{"compound": "SrS3", "space_group": "P-421m", "system": "(100) surface, 6.7 Å film", "method": "DFT-r2SCAN", "electron affinity [eV]": 3.9}
{"compound": "orthorhombic Pb5SSe2Te2", "space_group": "Immm", "system": "(001)-oriented surface, 11.0 Å thick film", "method": "DFT-r2SCAN", "electron affinity [eV]": 4.0}
{"compound": "α-RuP4", "space_group": "P2_1/c", "system": "(010)-oriented surface, 9.3 Å thick film", "method": "DFT-r2SCAN", "electron affinity [eV]": 4.9}
{"compound": "GaS", "space_group": "Pnnm", "system": "(001) surface, 10.9 Å film", "method": "DFT-r2SCAN", "electron affinity [eV]": 4.0}